Crystal & Space group & Case & Functional & Remark & Defect formation enthalpy ΔH_f [eV] \\
\hline
Ca1 Cu7 O12 & Im-3 & neutral hydrogen interstitial defect (H_i), 40-atom cell, from the pure elements & r2SCAN & - & -1.0 \\
Au4 Cu2 Sr3 & C2/m & neutral copper vacancy (V_Cu), 27-atom cell, from the pure elements & HSE06 & doubtful: it includes the strain energy of another functional's geometry & 0.1 \\
As1 Fe3 & Pm-3n & neutral iron vacancy (V_Fe), 32-atom cell, Fe-rich & PBEsol & - & 0.5 \\
Rh1 Y1 Zn1 & P31m & neutral rhodium-on-yttrium antisite (Rh_Y), 27-atom cell, from the pure elements & HSE06 & doubtful: it includes the strain energy of another functional's geometry & 2.4 \\
N1 Ti4 & Cmmm & neutral nitrogen interstitial (N_i), 30-atom cell, Ti-rich & MACE-MPA-0 (machine-learned potential) & - & 0.0 \\
In3S4 & P-1 & neutral S vacancy (4-fold site), 35-atom cell, In-rich & PBEsol & - & 0.7 \\
Cu6 Mg1 O8 & Fm-3m & neutral oxygen vacancy (V_O), 30-atom cell, from the pure elements & PBEsol & - & 2.1 \\
Al3 Ga1 N6 Sc2 & P3m1 & neutral scandium vacancy (V_Sc) (site 1 of 2), 48-atom cell, from the pure elements & r2SCAN-L & doubtful: it includes the strain energy of another functional's geometry & 8.5 \\
Ge4 Pd3 Rh1 & Pm & neutral palladium interstitial (Pd_i), 32-atom cell, from the pure elements & PBEsol & - & 1.0 \\
Zr2NiAsP & P63/mmc & neutral Ni-on-Zr antisite, 30-atom cell, from the pure elements & LDA & doubtful: it includes the strain energy of another functional's geometry & 3.3 \\
Al3 Ta4 & P6/mmm & neutral tantalum vacancy (V_Ta) (15-fold site), 28-atom cell, Al-rich & PET-OMAD-S (machine-learned potential) & - & 2.9 \\
ZrTiSi2Se2 & P4mm & neutral Ti vacancy, 48-atom cell, from the pure elements & r2SCAN & doubtful & 4.0 \\